PBEsol predicts that Ta5Zr (space group Cmmm, no. 65) has a volume per atom of 18.3 A^3/atom.